Simulation summary

r2SCAN+rVV10 run on V2OS3 in P-1 (remark: the magnetic order is undecided) finished: magnetic moment = 0.33 μB per atom
r2SCAN run on hexagonal bismuth phosphate in P3121 finished: theoretical band gap = 4.94 eV; vs observed: BiPO4 (phase not stated): optical gap = 4.2 eV (Tauc-type extrapolation, hydrothermal powder, UV-Vis diffuse reflectance)
r2SCAN run on ordered Hg0.5Zn0.5O in R-3m finished: mass that the first step gives off as Zn = 21.9 %
r2SCAN+rVV10 run on magnesium cyanamide in I-42d finished: formation energy = -0.68 eV per atom; vs observed: MgCN2 (R-3m): formation enthalpy = -61 kcal/mol (298 K)
r2SCAN+U run on V2LiO3 in C2/m finished: largest atomic moment = 1.82 μB, magnetisation = 0.00 T, size of the spin polarisation at Fermi level = 0.00 %, lead of parallel spins over the best other order = -149 meV per magnetic atom
r2SCAN+rVV10 run on ZrMgAs2Se6 in P-1 finished: density = 5.04 g/cm³, energy above competing phases = 15 meV/atom, cohesive energy = 3.83 eV/atom
r2SCAN+rVV10 run on Zr3Cr4Se12 in P3 (remark: the magnetic order is undecided) finished: magnetic moment = 0.47 μB per atom
r2SCAN run on TiW4Si3 in I4/mcm, (101) surface finished: surface energy = 2.32 J/m²
r2SCAN run on La3SrSbSe4 in Pnma finished: density = 5.65 g/cm³, energy above competing phases = 116 meV/atom, cohesive energy = 4.98 eV/atom
r2SCAN run on Ta3ScN6 in Ia-3, (1 1 1) face finished: ionization energy = 5.86 eV
r2SCAN run on Mo4CH2 in Pbam finished: shear modulus = 172 GPa, Young's modulus = 429 GPa
r2SCAN+DMFT at 600 K with a fixed double counting, paramagnetic run on ZrNbFe4 in F-43m, double counting: fixed, bands: r2scan, kelvin: 600 finished: paramagnet's gap by DMFT = 0.0 eV, paramagnet's largest lasting local moment along one axis by DMFT = 0.76 μB, largest instantaneous local moment along one axis by DMFT = 1.97 μB
r2SCAN run on Co2CrVSi2 in Pmn21 finished: largest atomic moment = 2.69 μB, magnetisation = 0.00 T, size of the spin polarisation at Fermi level = 0.00 %
r2SCAN run on ReHfBa2N5 in Pbcn finished: density = 7.61 g/cm³, energy above competing phases = -42 meV/atom, cohesive energy = 5.81 eV/atom
HSE06 run on CaV2O6 in Cmce finished: theoretical least direct gap = 4.54 eV
r2SCAN run on Pb3Zr6C2O in P63/mcm finished: bulk modulus = 126 GPa
r2SCAN+U run on Fe3Mg8Cu9Sb4O27 in P321 finished: theoretical least direct gap = 0.75 eV
r2SCAN run on Cr7Ge in P4/mmm finished: density = 6.94 g/cm³, cohesive energy = 3.52 eV/atom, states at Fermi level = 0.434 per eV per atom
r2SCAN run on WAlSr3N5 in P21/c finished: formation energy = -1.24 eV per atom
r2SCAN run on RuSc3C4 in Immm finished: magnetic moment = 0.00 μB per atom
r2SCAN+rVV10 run on C13H2 in P-1 finished: formation energy = 0.01 eV per atom
r2SCAN run on Sc2Mg2O5 in P2/m finished: energy above competing phases = 61 meV/atom, cohesive energy = 6.26 eV/atom
r2SCANh run on Ca4VO5 in R-3m finished: volume = 12.8 Å³ per atom
r2SCAN+rVV10 run on LaAl3Te6 in P21/c finished: theoretical least direct gap = 1.68 eV